Computed values

compound, symmetry, case, theory, remark, result
intermetallic PdAl2, No. 225, relaxed using the r2SCAN functional, PBEsol + Boltzmann transport with a constant mean free path, the same calculation in r2SCAN missed its lab check, "ordinary RH at 295 K (low-field limit, negative if electron-like) 0.523 ×10⁻¹⁰ m³/C"
Mo2As3 (molybdenum arsenide), No. 12, "relaxed using the r2SCAN functional, b the shortest axis and a the longest", r2SCAN + spin-orbit coupling + Boltzmann transport with a constant mean free path, the same calculation in r2SCAN missed its lab check; a component's sign depends on the scattering that is assumed; so anisotropic that a polycrystal's value can lie far from the mean, "orientation-averaged normal Hall coefficient at 295 K (low field, negative for n-type conduction) 4.41 ×10⁻¹⁰ m³/C"
SnMo6S8 Chevrel phase, -, relaxed using the r2SCAN functional, PBEsol + Boltzmann transport with a constant mean free path, the same calculation in r2SCAN missed its lab check; the mean Hall coefficient's sign depends on the scattering that is assumed, "weak-field ordinary Hall coefficient at 295 K with the magnetic field along the a axis -0.909 ×10⁻¹⁰ m³/C; 295 K low-field ordinary Hall coefficient (B along c, electrons negative, holes positive) 1.63 ×10⁻¹⁰ m³/C; orientation-averaged normal Hall coefficient at 295 K (low field, negative for n-type conduction) -0.063 ×10⁻¹⁰ m³/C"
intermetallic CoBe12, No. 139, relaxed using the r2SCAN functional, HSE06 + Boltzmann transport with a constant relaxation time, the same calculation in r2SCAN missed its lab check on Hall coefficients for a constant mean free path, "weak-field ordinary Hall coefficient at 295 K with the magnetic field along the a axis 7.95 ×10⁻¹⁰ m³/C; 295 K low-field ordinary Hall coefficient (B along c, electrons negative, holes positive) -0.564 ×10⁻¹⁰ m³/C; orientation-averaged normal Hall coefficient at 295 K (low field, negative for n-type conduction) 5.11 ×10⁻¹⁰ m³/C"
Hf2Zn, I4/mmm, r2SCAN structure, r2SCAN + Boltzmann transport with a constant relaxation time, this method missed its lab check on Hall coefficients for a constant mean free path, "weak-field ordinary Hall coefficient at 295 K with the magnetic field along the a axis -3.08 ×10⁻¹⁰ m³/C; 295 K low-field ordinary Hall coefficient (B along c, electrons negative, holes positive) -2.39 ×10⁻¹⁰ m³/C; orientation-averaged normal Hall coefficient at 295 K (low field, negative for n-type conduction) -2.85 ×10⁻¹⁰ m³/C"
intermetallic LaMgGa, No. 189, relaxed using the r2SCAN functional, HSE06 + Boltzmann transport with a constant relaxation time, "the same calculation in r2SCAN missed its lab check on Hall coefficients for a constant mean free path; its Fermi surface is small, so slight doping could change this greatly; so anisotropic that a polycrystal's value can lie far from the mean", "weak-field ordinary Hall coefficient at 295 K with the magnetic field along the a axis -210 ×10⁻¹⁰ m³/C; 295 K low-field ordinary Hall coefficient (B along c, electrons negative, holes positive) 286 ×10⁻¹⁰ m³/C; orientation-averaged normal Hall coefficient at 295 K (low field, negative for n-type conduction) -44.4 ×10⁻¹⁰ m³/C"
YNi4As2, P42/mnm, r2SCAN structure, PBEsol + Boltzmann transport with a constant mean free path, the same calculation in r2SCAN missed its lab check; a component's sign depends on the scattering that is assumed, "weak-field ordinary Hall coefficient at 295 K with the magnetic field along the a axis -0.310 ×10⁻¹⁰ m³/C; 295 K low-field ordinary Hall coefficient (B along c, electrons negative, holes positive) 3.94 ×10⁻¹⁰ m³/C; orientation-averaged normal Hall coefficient at 295 K (low field, negative for n-type conduction) 1.11 ×10⁻¹⁰ m³/C"
Pd5InSe, P4/mmm, r2SCAN structure, LAK + Boltzmann transport with a constant mean free path, the same calculation in r2SCAN missed its lab check, "weak-field ordinary Hall coefficient at 295 K with the magnetic field along the a axis -8.78 ×10⁻¹⁰ m³/C; 295 K low-field ordinary Hall coefficient (B along c, electrons negative, holes positive) -0.690 ×10⁻¹⁰ m³/C; orientation-averaged normal Hall coefficient at 295 K (low field, negative for n-type conduction) -6.08 ×10⁻¹⁰ m³/C"
BaCu8As4 (barium copper arsenide), No. 87, relaxed using the r2SCAN functional, r2SCAN + Boltzmann transport with a constant mean free path, this method missed its lab check; so anisotropic that a polycrystal's value can lie far from the mean, "weak-field ordinary Hall coefficient at 295 K with the magnetic field along the a axis 4.74 ×10⁻¹⁰ m³/C; 295 K low-field ordinary Hall coefficient (B along c, electrons negative, holes positive) 2.12 ×10⁻¹⁰ m³/C; orientation-averaged normal Hall coefficient at 295 K (low field, negative for n-type conduction) 3.86 ×10⁻¹⁰ m³/C"
skutterudite NiP3, -, relaxed using the r2SCAN functional, LAK + Boltzmann transport with a constant mean free path, the same calculation in r2SCAN missed its lab check, "ordinary RH at 295 K (low-field limit, negative if electron-like) 3.13 ×10⁻¹⁰ m³/C"
CsCl-type PdCu, -, relaxed using the r2SCAN functional, r2SCAN + spin-orbit coupling + Boltzmann transport with a constant mean free path, the same calculation in r2SCAN missed its lab check; the mean Hall coefficient's sign depends on the scattering that is assumed, "ordinary RH at 295 K (low-field limit, negative if electron-like) 1.29 ×10⁻¹⁰ m³/C"
intermetallic Lu3Cu3Ga8, No. 71, r2SCAN-optimized geometry with lattice parameters a < b < c, LAK + Boltzmann transport with a constant mean free path, the same calculation in r2SCAN missed its lab check; the mean Hall coefficient's sign depends on the scattering that is assumed, "weak-field ordinary Hall coefficient at 295 K with the magnetic field along the a axis -2.08 ×10⁻¹⁰ m³/C; ordinary RH (B ∥ b, B → 0, 295 K) -3.61 ×10⁻¹⁰ m³/C; 295 K low-field ordinary Hall coefficient (B along c, electrons negative, holes positive) 2.27 ×10⁻¹⁰ m³/C; orientation-averaged normal Hall coefficient at 295 K (low field, negative for n-type conduction) -1.14 ×10⁻¹⁰ m³/C"